{"compound": "ZnCaNa2F6", "space_group": "#225", "method": "PET-MAD-S 1.6 (machine-learned potential)", "average volume per atom [A^3/atom]": 14.6}
{"compound": "In2CuAg3", "space_group": "#6", "method": "vdW-DF3-opt2", "average volume per atom [A^3/atom]": 17.9}